r2SCAN+rVV10 run on trigonal KCaAu2Sb2 (#164) finished: enthalpy of formation = -0.69 eV per atom
r²SCAN run on orthorhombic MnIrSi (#62) finished: V/N = 14.2 Å³ per atom
r2SCAN+rVV10 run on monoclinic C5H11N (#14) finished: calculated bandgap = 4.64 eV
PBEsol+DMFT at 600 K with a fixed double counting run on CaCu5-type YCo5, double counting: fixed, kelvin: 600 finished: relative DMFT spectral weight of the magnetic ions at the poorer gap edge (taken as 0 for no gap or a gap set by a wide band) = 0.0 %, site-averaged persistent magnetic moment μ_Co in DMFT = 0.7 μB